{"compound": "Al4NPAs2", "space_group": "#111", "method": "TM", "density of states within about 0.2 eV of the Fermi level [states/eV per atom]": 0.026}
{"compound": "MoIr4Al3", "space_group": "#123", "method": "DFT (LDA)", "density of states within about 0.2 eV of the Fermi level [states/eV per atom]": 0.689}
{"compound": "KPtF6", "space_group": "#148", "method": "HSE12", "density of states within about 0.2 eV of the Fermi level [states/eV per atom]": 0.696}
{"compound": "Al5Ge", "space_group": "Cmmm", "method": "DFT-HSE06", "density of states within about 0.2 eV of the Fermi level [states/eV per atom]": 0.316}